DFT results

[PBEsol ΔSCF on r²SCAN+rVV10 geometries] pristine monoclinic HfO2(001), F atom (bonded to S; one of 5 alike) of intact adsorbed SF6, surface concentration Γ = 0.95 nm⁻² (remark: not checked against measurements; the surface is metastable, as it has a lower form; less sure, as electrons probably drifted into a level that the hole pulls down): F 1s binding energy minus that of F bonded to S in gaseous SF6 = -0.39 eV
[r²SCAN ΔSCF on r²SCAN+rVV10 geometries] amorphous Al2O3 with 7.2 OH groups/nm², F atom (in F5W; bonded to W) of the adsorbed product of the step O-H* + WF6 → O-WF5* + HF, surface concentration Γ = 0.90 nm⁻² (remark: not checked against measurements; one small patch, and a learned potential made the glass; the surface is metastable, as it has a lower form; the product may have lower forms; less sure, as electrons probably drifted into a level that the hole pulls down): F 1s binding energy minus that of F bonded to W in gaseous WF6 = -3.02 eV, screening contribution to the F 1s binding energy shift with respect to F bound to W in gaseous WF6 = -0.93 eV